Simulation summary

Compound; Symmetry; Theory; Remark; Formation energy per atom [eV/atom]
Fe2 Ga1 Mn1; P4/mmm, tetragonal; RPA@PBEsol; doubtful: it includes the strain energy of another functional's geometry; -0.09
Cd4 S2 Se1 Te1; P-4m2, tetragonal; revTPSS; -; -0.49
Sb2 Se1 Tl1; P-1, triclinic; DFT (r2SCAN); -; -0.08
Co8 Mn1 W3; P-4m2, tetragonal; DFT (r2SCAN); -; 0.05